Calculated properties

harmonic transition-state theory on rev-vdW-DF2 run on cleavage of hydrogen from surface-bound CH3CH(CH3)NCCH2, with CH3C(CH3)NCCH2 and H both staying adsorbed, on NiSi2(111) terminated by silicon (remark: this method missed its lab check on barriers) finished: log10 of the forward rate constant in s⁻¹ at 200 °C = 4.9, log10 of the forward rate constant in s⁻¹ at 300 °C = 6.3, log10 of the forward rate constant in s⁻¹ at 400 °C = 7.2, lg(k_rev/s⁻¹) at 300 °C, site-normalised, unit coverages = 8.7, log10 of the fraction of gas-phase collisions with the surface that lead to reaction at 300 °C = 0.0
binary-encounter-Bethe (BEB) theory on Hartree-Fock orbitals with an ωB97M-V threshold run on gaseous CFBrI, name: bromofluoroiodomethyl radical (remark: not checked against measurements) finished: maximum total ionisation cross section by electron impact = 11.0 Å², electron energy at the ionization cross section maximum = 68 eV
PBEsol on HSE06 geometries run on AlN, substitutional silicon impurity at the nitrogen site (Si_N), charge 0, spin 1/2, about C1 symmetry, nucleus: N with 4 Al at 1.87 to 1.89 Å, 3.13 Å from the atom with the most spin finished: isotropic hyperfine parameter A_iso of ¹⁴N = 3.58 MHz, nitrogen-14 anisotropic hyperfine parameter (A∥ − a)/2 = 1.47 MHz, ¹⁴N NQCC = -0.50 MHz, Voronoi spin population of the atom = 0.029 electrons
HSE06 on r2SCAN geometries run on a-InGaZnO4 (cooling rate 270 K/ps), In atom (neighbours O at 2.03, 2.18, 2.19, 2.20, 2.23 and 2.28 Å; nearest metal Ga at 3.11 Å; 4.41 Å from the defect) at an O vacancy holding one H (charge 0; as H on metal; the missing O was bonded to 2 In and 1 Ga; nearest metals In at 2.0 Å, Zn at 2.2 Å, Zn at 2.6 Å, Zn at 2.7 Å and Ga at 2.9 Å) (remark: not checked against measurements; a learned potential made the glass; it may ionize in a larger cell; this method's Ga and In couplings were 30 to 70% too small in two measured radicals; the isotropic part lacks core polarization) finished: A_iso(¹¹⁵In) = 105 MHz, smallest-magnitude principal value of the ¹¹⁵In hyperfine tensor = 102 MHz, intermediate-magnitude principal value of the ¹¹⁵In hyperfine tensor = 102 MHz, principal hyperfine parameter Aii of ¹¹⁵In (largest in magnitude) = 111 MHz
r2SCAN on r2SCAN+rVV10 geometries run on Mo(110)-(2×1) with 0.5 ML of O in threefold hollow sites, surface Mo atom (bonded to 2 O and 10 Mo, and to Cl of the adsorbate; 1.1 Å below the adsorbate-free surface's top heavy atom; one of 2 alike) beside reacted TaCl5 (split into Cl4Ta (on Mo and O) and Cl (on Mo)), at a coverage of 0.89/nm² (remark: other products may be lower) finished: Bader charge on Mo in the ground state = 0.67 e, atoms-in-molecules (AIM) charge on Mo with the core vacancy present and its charge counted = 0.21 e, range of initial-state Mo 3d5/2 core-level shifts among like atoms (max − min) = 0.18 eV
PBE0-D3(BJ) run on the gas-phase reaction ZnMeCl → ZnMe + Cl finished: Zn-Cl internuclear distance to the outgoing ligand in the undissociated reactant = 2.090 Å, Wiberg-Mayer bond order to the leaving group (total) = 0.42, relaxed bond stiffness (inverse compliance) of the bond being cleaved = 245 N/m, Bader fragment charge of the leaving ligand before dissociation = -0.61 e, bond snapping energy (electronic, unrelaxed fragments) = 462 kJ/mol
HSE06 on r2SCAN geometries run on amorphous In-Ga-Zn oxide (In:Ga:Zn = 2:2:1), H atom (of a hydroxyl; nearest O at 1.001 and 1.62 Å; its O has Ga at 1.93 Å (which has 5 O), In at 2.19 Å (6 O)) at interstitial H (charge -1; as a hydroxyl; nearest metals Ga at 2.3 Å, In at 2.5 Å, In at 2.7 Å, In at 2.9 Å and Zn at 3.2 Å) (remark: such values missed their lab check, which had only other elements; a learned potential made the glass; metals trap two of the electrons, and in HSE06 such forms are almost never as stable as charge +1) finished: ²H C_Q = 0.186 MHz, asymmetry parameter of the nuclear quadrupole interaction = 0.11
LAK on r2SCAN geometries run on non-crystalline In–Ga–Zn oxide with [In]:[Ga]:[Zn] = 1:4:1, In atom (bonded to 5 O; 4.00 Å from the defect) at an O vacancy (charge 0; the missing O was bonded to 3 Ga; nearest metals Ga at 1.4 Å, Ga at 1.6 Å, Ga at 2.1 Å, Ga at 2.8 Å and Ga at 3.4 Å) (remark: such values missed their lab check, which had only other elements; a learned potential made the glass) finished: indium-115 quadrupolar coupling C_Q = -274 MHz
transition-state theory on r2SCAN+rVV10 run on clean (100)-oriented TiN surface, MoCl5 adsorbed on a full inhibitor layer of 1-hexyne (bound by BuCCH → C6H9* + ½ H2; 5.6 per nm²), 1.78 nm² periodic slab, gas held at 10 Pa (remark: not checked against measurements; it binds more strongly between the inhibitors; the adsorbed precursor is ionized, so this holds only at about one per cell; with estimated vibrations) finished: base-10 logarithm of the equilibrium fractional coverage of the intact adsorbate at 400 °C, without reactions = -4.6
optB88-vdW//r2SCAN+rVV10 run on amorphous Si3N4 surface with 4.3 NH2 nm⁻² and 4.3 NH nm⁻², trimethoxy(phenyl)silane adsorbed, supercell area of 1.16 nm² (remark: not checked against measurements; one patch of a glass that a learned potential made; the reference surface relaxed to a lower form; the slab has a lower form) finished: energy of molecular adsorption, with negative values meaning bound = -1.19 eV
r2SCAN-D4//ωB97X-D3(BJ) run on gas-phase ion-pair formation e⁻ + CF2CFCF2 → CF2=C=CF2⁺ + F⁻ + e⁻, parent molecule: pentafluoroallyl radical (remark: not checked against measurements) finished: thermochemical reaction threshold ΔE(0 K) = 9.37 eV
optB88-vdW//rev-vdW-DF2 run on dissociation step *CH2C(O)CHC(C)O → *CC(O)CHCO + *CH2 on the (0001) facet of Co (remark: the same calculation in rev-vdW-DF2 missed its lab check) finished: activation energy (Ea) relative to the adsorbed reactant state = 1.02 eV